Compound, Case, Theory, Remark, Result
bare wurtzite ZnO(101̄0) surface, "surface Zn atom (bonded to 3 O, and to C of the adsorbate; 0.3 Å above the adsorbate-free surface's top heavy atom) beside the adsorbed product of the step GaMe3 → GaMe2* + Me*, at a coverage of 0.75/nm²", HSE06 ΔSCF on r²SCAN+rVV10 geometries, "its lab check passed, but had no case like this; the product may have lower forms", Zn 2p3/2 core-level shift with respect to the substrate line -0.33 eV
bare monoclinic ZrO2(-111), "Zn atom (bonded to 3 O of the surface) of the adsorbed product of the step ZnEt* → Zn* + Et* (earlier: ZnEt2 dissociates at its bond to Et), coverage 0.75 per nm²", HSE06 ΔSCF on r²SCAN+rVV10 geometries, "not checked against measurements; the product may have lower forms; less sure, as electrons probably drifted into a level that the hole pulls down", Zn 2p3/2 CLS relative to Zn with 2 C neighbors in gaseous Zn(C2H5)2 -0.37 eV